Ca$_{4}$AuSnN$_{2}$ (Amm2, no. 38)
functional: GGA-PBEsol
volume per atom: 20.4 Å3/atom